{"compound": "NbVO5", "space_group": "P21/c", "method": "r2SCAN + spin-orbit coupling", "valence spin splitting [meV]": 0.00, "valence spin splitting coefficient α [eV Å]": 0.00, "conduction spin splitting [meV]": 0.00, "conduction spin splitting coefficient α [eV Å]": 0.00}
{"compound": "Fe₄Pd₅V", "space_group": "P4/mmm, no. 123", "method": "r2SCAN", "states at the Fermi level per eV per atom of its element (V 3d)": 1.55, "states at the Fermi level per eV per atom of its element (Fe 3d)": 0.79, "states at the Fermi level per eV per atom of its element (Pd 4d)": 0.22}
{"compound": "AlNi₆Si", "space_group": "P4/mmm, no. 123", "method": "r2SCAN", "magnetisation [T]": 0.17, "spin polarisation at Fermi level [%]": -72}
{"compound": "monoclinic Gd₂MoO₆", "method": "r2SCAN shifted to the HSE06 gap", "refractive index at long wavelengths": 2.16, "electronic permittivity": 4.66, "refractive index at 589 nm": 2.22, "birefringence at long wavelengths": 0.093, "birefringence at 589 nm": 0.106, "Abbe number": 25}
{"compound": "Cr₂RhTe₆", "space_group": "P-31m, no. 162", "method": "r2SCAN+rVV10", "field gradient Vzz (Cr) [×10²¹ V/m²]": 0.02, "field gradient Vzz (Rh) [×10²¹ V/m²]": 0.39, "field gradient's asymmetry (Rh)": 0.00, "field gradient Vzz (Te) [×10²¹ V/m²]": 15.2, "field gradient's asymmetry (Te)": 0.22}
{"compound": "Co₃WZr₂", "space_group": "R-3m, no. 166", "method": "r2SCAN", "plasma frequency [eV]": 2.50, "rms Fermi velocity [×10⁵ m/s]": 2.26, "resistivity times mean free path [×10⁻¹⁶ Ω m²]": 19.5, "lowest plasma frequency [eV]": 1.94, "highest plasma frequency [eV]": 2.73, "resistivity times mean free path along best axis [×10⁻¹⁶ Ω m²]": 16.6}
{"compound": "Ga₂Ge₃Sc₃", "space_group": "I4cm, no. 108", "method": "r2SCAN", "electrons per atom (filled shells, Sc 3d)": 2.0, "band centre from the Fermi level (filled shells, Sc 3d) [eV]": -2.12, "electrons per atom (filled shells, Ga 4s)": 1.2, "band centre from the Fermi level (filled shells, Ga 4s) [eV]": -6.60, "electrons per atom (filled shells, Ga 4p)": 2.2, "band centre from the Fermi level (filled shells, Ga 4p) [eV]": -3.91}
{"compound": "Au₃MnZn₅", "space_group": "P6₃/mcm, no. 193", "method": "r2SCAN", "field gradient Vzz (Mn) [×10²¹ V/m²]": -2.54, "field gradient's asymmetry (Mn)": 0.09, "quadrupole coupling size (Mn) [MHz]": 20.3, "highest NQR line (Mn) [MHz]": 6.08}
{"compound": "HgO₁₄P₄V₂", "space_group": "P-1, no. 2", "method": "r2SCAN+U", "mean electron effective mass [m_e]": 1.90}
{"compound": "MnNpPb₂S₅", "space_group": "Cmc2₁, no. 36", "method": "r2SCAN", "formation energy [eV/atom]": -1.1}
{"compound": "GaGe₃Ni₄", "space_group": "Cm, no. 8", "method": "r2SCAN", "permittivity at 633 nm (ε1)": -0.94, "permittivity at 633 nm (ε2)": 18}
{"compound": "Au₂Ba₆Ni", "space_group": "Pnnm, no. 58", "method": "r2SCAN", "mean Bader basin volume (Ba) [Å³]": 45.9, "mean Bader basin volume (Ni) [Å³]": 41.5, "mean Bader basin volume (Au) [Å³]": 53.0}